Calculated properties

## VSn2, film, in (0001) orientation,, with a thickness of about 7 Å
r2SCAN results
density of states within about 0.2 eV of the Fermi level: 0.517 states/eV per atom
spin polarisation near the Fermi level: -36.55 %
largest spin moment on one atom: 2.706 μB

## Ca2BiAs (P4/mmm), Sn_Bi center, site fraction 1/8
PET-OMat-S (machine-learned potential) results
substitution energy: 0.23 eV

## Hf2Zr3NbN6 (P4mm), C substituting for N (next to 1 Hf and 5 Zr), 16.7% C
LDA results
density of states within about 0.4 eV of the Fermi level: 0.292 states/eV per atom

## SrCo2N2 (1 0 0) (I4/mcm), 9.0 Å thin film
PBEsol results
work function: 3.54 eV

## W3SnS7Se (P3m1), neutral W vacancy (site 2 of 3), 36-atom cell
r²SCAN+rVV10 results
density of states within about 0.4 eV of the Fermi level: 0.088 states/eV per atom

## VMo6 (0001) (R-3m), 18.8 Å thin film
r2SCAN results
mean distance to the nearest neighbour: 2.604 Å
distance between the film's outermost nuclei: 17.48 Å
shortest distance between two atoms: 2.383 Å

## Ni4ZnO5 (0 0 1) (Immm), 7.3 Å thin film
rigid-ion Morse (force field) results
remark: not the ground state
surface energy: 2.08 J/m2

## Au5ZnSb (P4/mmm)
r2SCAN results
density of states within about 0.4 eV of the Fermi level: 0.370 states/eV per atom

## AuNiBi (F-43m), Ag_Ni center, site fraction 1/8
r2SCAN results
substitution energy: 0.32 eV

## hexagonal cuprous phosphide, Sn_P center, site fraction 1/6
SG4 results
remark: doubtful: it includes the strain energy of another functional's geometry
substitution energy: 1.13 eV

## ScHfRuCo (F-43m), Ir substituting for Co, 1 in 8
SevenNet-l3i5 (machine-learned potential) results
substitution energy: -1.29 eV

## ScHfIrCo (F-43m)
LDA results
remark: doubtful: it includes the strain energy of another functional's geometry
formation energy: -0.72 eV/atom

## Mg4N2HF (Imma)
PET-MAD-S 1.6 (machine-learned potential) results
elastic Debye temperature: 661.0 K

## HfZrS3Te (P2/m), neutral v_Hf center (12-fold site), 24-atom simulation cell, with respect to the elemental phases
SOGGA results
remark: doubtful: it includes the strain energy of another functional's geometry
formation energy: 5.62 eV

## Sn7Ge2Si5 (R3m), As substituting for Ge (next to 1 Si and 3 Sn), 1 in 6
r²SCAN+SOC results
density of states within about 0.4 eV of the Fermi level: 0.186 states/eV per atom

## IrIn (C2/m)
HSE03 results
density of states within about 0.2 eV of the Fermi level: 0.432 states/eV per atom

## wolframite-type ScTaO4 (P2/c), Lu substituting for Sc, 1 in 4
optB88-vdW results
computed widest gap near the Fermi level: 4.156 eV
computed gap between filled and empty levels: 4.156 eV

## NiTa2O6 (P42/mnm)
WC results
net magnetic moment: 0.22 μB/atom

## Mg2HfPd9 (P4/mmm)
HSE06 results
density of states within about 0.4 eV of the Fermi level: 0.550 states/eV per atom

## Ta3Nb3AsP5 (Cm), neutral P-on-Ta antisite (site 1 of 3), 36-atom cell, from the pure elements
PBEsol results
formation energy: 3.92 eV

## La2Sc2Bi2P (I4/mmm)
optPBE-vdW results
remark: doubtful: it includes the strain energy of another functional's geometry
formation energy: -1.02 eV/atom

## Na3Ba3AsSb2 (P-62m)
revTPSS results
mean electron effective mass: 0.22 m_e

## KLaTi2O6 (Imm2), F_O center (site 2 of 3), site fraction 1/24
r2SCAN results
lattice constant a: 5.519 Å
lattice constant b: 7.848 Å
lattice constant c: 5.528 Å
mean distance from the doped site to its 2 nearest neighbours: 2.115 Å
change in volume per atom: 0.588 %

## Ti2IrSi2 (0 1 0) (C2/m), 3.9 Å thin film
r2SCAN results
surface energy: 2.30 J/m2

## KAs4O6Br (P6/mmm), neutral Br interstitial, 36-atom cell, from the pure elements
PBEsol results
formation energy: 1.43 eV

## LiMgPdSn-type TiFeCoSn (1 1 0), 6.3 Å thin film
PBEsol results
remark: doubtful
work function: 4.46 eV

## CaPS3 (R-3), nanosheet, layer count 3
rVV10 results
mean electron effective mass: 0.78 m_e

## Cs2AcLaS4 (P2/m), neutral La_Ac center, 32-atom simulation cell, with respect to the elemental phases
r2SCAN results
formation energy: -0.03 eV

## Rh5CuAl4 (1 1 0) (P4/mmm), 8.4 Å thin film
HISS results
density of states within about 0.2 eV of the Fermi level: 0.265 states/eV per atom

## BaSbGaS4 (P21/m), Cd_Ga center, site fraction 1/4
HSE06 results
remark: doubtful: it includes the strain energy of another functional's geometry
substitution energy: 2.66 eV

## TiTa5Al2C4 (P3m1), Ga_Al center (next to 6 Al and 6 Ta), site fraction 1/8
HSE06 results
substitution energy: 0.09 eV

## NbMnFeAl (F-43m), (110) surface, 4.2 Å film
HSE06 results
density of states within about 0.2 eV of the Fermi level: 0.334 states/eV per atom
spin polarisation near the Fermi level: 27.66 %
largest spin moment on one atom: 3.647 μB